Computed values

Calculations on an In atom (bonded to 7 O at 2.10 to 2.43 Å) in amorphous indium gallium oxide with an atomic In:Ga ratio of 2:1 (quenched structure 4, no defects) with r²SCAN (remark: such values missed their lab check, which had only other elements; a learned potential made the glass; the sign means little, as η is near 1) yield a QCC C_Q for In-115 of -223 MHz and an asymmetry parameter η of the electric field gradient tensor of 0.98.
Calculations on an As• defect bonded to one each of Al, Ga and In near the Al2O3/In0.5Ga0.5As(001) (As-terminated) interface (1.0 Å into the In0.5Ga0.5As from interface 2, the lower As-terminated (001) face of In0.5Ga0.5As against Al2O3, total charge 0, reaction: As-H → bare As + H on a nearby anion) with r²SCAN (remark: one path at one site in one model; may include a change elsewhere in the stack; more than one step, with one saddle converged; not checked against measurements) yield an ETS − EIS of 0.96 eV and an activation energy of the reverse reaction of 0.55 eV.
With HSE06 on r2SCAN geometries, we obtain for the O atom (of those within 4 Å) whose 1s level changes most at an O vacancy holding one H (charge -1; with two electrons trapped on metals) in a-InGaZnO (In:Ga:Zn = 2:1:3) (remark: such values missed their lab check; a learned potential made the glass; most sites may ionize in a larger cell; some sites aren't minima in HSE06; some sites include a lasting rearrangement of the glass; most sites are probably less stable than at charge +1) a site-averaged magnitude of C_Q for ¹⁷O (25 sites) of 3.54 MHz, a min abs(C_Q) of ¹⁷O over 25 sites of 1.51 MHz, an upper end of the range of ¹⁷O C_Q magnitudes across 25 sites of 5.98 MHz, a ¹⁷O NQCC (C_Q) magnitude scatter (1σ, N = 25 sites) of 1.30 MHz, a size of the quadrupole coupling C_Q of ¹⁷O, mean over the 3 sites where it's bonded to 1 In, 1 Ga and 2 Zn of 2.60 MHz and a mean magnitude of the ¹⁷O quadrupolar coupling constant C_Q over the 5 sites coordinated by 1 In and 2 Zn of 4.61 MHz.
Calculations on a single Fe adatom on diamond(111), with one H on each top C atom with r2SCAN+rVV10 (remark: this method missed its lab check on metal adatoms) yield an atomic adsorption energy with respect to the isolated atom (negative means binding) of -0.297 eV.
With harmonic transition-state theory on RPBE//rev-vdW-DF2, we obtain for the reaction Pt(CH3)3(Cp)* + O* → Pt(cyclo[CCHCHCHCH])(CH3)3* + OH* on Pt(111) (remark: an adsorbate's ring lies on the surface, and has nearly left its metal; a pose with a barely broken bond is lower) a lg(k_rev/s⁻¹) at 300 °C, site-normalised, unit coverages of 2.5.
With G0W0@ωB97X-D3(BJ)//ωB97X-D3(BJ), we obtain for gaseous Ru(C6H6)(cod) (name: (benzene)(1,5-cyclooctadiene)ruthenium) (remark: not checked against measurements) an IE of occupied level 7, numbered from the top with degenerate levels merged of 10.7 eV, an IE of occupied level 8, numbered from the top with degenerate levels merged of 11.7 eV, an IE of occupied level 9, numbered from the top with degenerate levels merged of 11.9 eV, an IE of occupied level 10, numbered from the top with degenerate levels merged of 12.1 eV, an IE of occupied level 11, numbered from the top with degenerate levels merged of 12.8 eV and an IE of occupied level 12, numbered from the top with degenerate levels merged of 13.4 eV.
Calculations on a bilayer of GaSe-type GaInS2 (S-In-Ga-S from the bottom) on SnS2 with its upper layer shifted 7/12 of the cell's long diagonal from AbC CbbC stacking (sites lettered bottom to top, anions in capitals, strained to a common lattice, AbC AccA at 1/3) with r2SCAN+rVV10 (remark: not checked against measurements) yield an energy relative to AbC AccA stacking of 13.52 meV per unit cell, an interlayer spacing d (between the facing atomic planes) of 3.166 Å and a change in electrostatic potential from the bottom vacuum to the top vacuum of 427.3 mV.
Calculations on the reaction O-TiCl3* + H2O → O-TiCl2(OH)* + HCl (co-reactant's ligand exchange; following O-H* + TiCl4 → O-TiCl3* + HCl; the grafted Ti is bonded to one O and two OH of the surface) on hydroxylated hexagonal La2O3(0001) at a coverage of 10.0 OH per nm² (cell cross-section 1.20 nm² parallel to the surface) with r2SCAN+rVV10 (remark: not checked against measurements) yield an adsorption energy of the reactant before it reacts (negative values mean binding) of -0.99 eV, an energy of reaction between isolated reactants and isolated products of 0.52 eV, an energy of the adsorbed products relative to the separated reactants, before desorption of -0.12 eV and a desorption energy of the gas-phase product of 0.64 eV.